DFT results

Calculations on C diffusion along the (11-24)[1-100] symmetric tilt grain boundary in hcp Ru with PBEsol (remark: the same calculation in r2SCAN missed its lab check) yield a relative energy of substitutional C, referenced to the most stable C state there of 1.22 eV and an energy of the C interstitial relative to the lowest-energy C configuration there of 0.00 eV.
Calculations on C diffusion along the coincidence interface of Mo(110) with Si-terminated 3C-SiC(111) (surface cell ratio 6:5, misorientation 19.5°, ε1 = 2.3% and ε2 = 0.2% in SiC) with RPBE (remark: the same calculation in r2SCAN missed its lab check; an idealized interface) yield a relative energy of substitutional C, referenced to the most stable C state there of 0.90 eV and an energy of the C interstitial relative to the lowest-energy C configuration there of 0.00 eV.
With r2SCAN, we obtain for C diffusion along the coincidence interface of Cu(001) with TiN(001) (matched at 13:9 surface cells, rotated by 33.7°, TiN strained by 1.5% and 1.5%) (remark: this method missed its lab check; an idealized interface) a relative energy of substitutional C, referenced to the most stable C state there of 0.21 eV and an energy of the C interstitial relative to the lowest-energy C configuration there of 0.00 eV.